Compound	Symmetry	Case	Functional	Formation energy [eV/atom]
Hf1 Pt1 S6 Sn1	#149	2D form, 1 layer	rVV10	-0.74